Calculated properties

Cu4SnTe6Zr in Cm by MACE-MPA-0 (machine-learned potential) (remark: without LO-TO splitting) => highest Γ-point phonon frequency 202 1/cm
PdRu2Si2 in P4/mbm by PET-OMat-S (machine-learned potential) (remark: without LO-TO splitting) => highest Γ-point phonon frequency 438 1/cm
CsRbK2Ca4As4 in I4mm by SevenNet-l3i5 (machine-learned potential) (remark: without LO-TO splitting) => highest Γ-point phonon frequency 232 1/cm
Ta4Ti3 in P6/mmm by PET-MAD-S 1.6 (machine-learned potential) (remark: without LO-TO splitting) => highest Γ-point phonon frequency 321 1/cm
Pb7Si2Sn7 in P3m1 by SevenNet-l3i5 (machine-learned potential) (remark: doubtful: it relaxed to a cell whose proportions differ from the given one's by over 8%; without LO-TO splitting) => highest Γ-point phonon frequency 289 1/cm
Ni4SnSb in P4mm by r2SCAN (remark: without LO-TO splitting) => highest Γ-point phonon frequency 242 1/cm
C14H9I in Pnma, under 1.5 GPa pressure by r2SCAN+D3(BJ) (remark: without LO-TO splitting) => highest Γ-point phonon frequency 3213 1/cm
Au3Pt4 in R3 by EAM (force field) (remark: without LO-TO splitting) => highest Γ-point phonon frequency 136 1/cm
AsGaIn4Sb4 in I-4m2 by r2SCAN (remark: without LO-TO splitting) => highest Γ-point phonon frequency 206 1/cm
Zr3VIn2C2 in P3m1 by SevenNet-l3i5 (machine-learned potential) (remark: without LO-TO splitting) => highest Γ-point phonon frequency 516 1/cm
Ag3Cu3Sn2 in R3m by PET-OMat-S (machine-learned potential) (remark: without LO-TO splitting) => highest Γ-point phonon frequency 157 1/cm
Al2Ba2O5 in P4/mmm by SevenNet-0 (machine-learned potential) (remark: without LO-TO splitting) => highest Γ-point phonon frequency 767 1/cm
CdPbSe4Sn2 in I4/mmm by SevenNet-0 (machine-learned potential) (remark: without LO-TO splitting) => highest Γ-point phonon frequency 129 1/cm
Ag4Nb in I4/m by HSE06 (remark: without LO-TO splitting) => highest Γ-point phonon frequency 179 1/cm
AsCo4P3Se4 in Cm by PET-MAD-S 1.6 (machine-learned potential) (remark: without LO-TO splitting) => highest Γ-point phonon frequency 376 1/cm
MgNbPt2 in P4/mmm by PET-OMAD-S (machine-learned potential) (remark: without LO-TO splitting) => highest Γ-point phonon frequency 293 1/cm